{"compound": "Zn₂HfZrN₄", "space_group": "Pmc2₁, #26", "method": "r2SCAN", "density [g/cm³]": 7.05, "cohesive energy [eV/atom]": 5.37}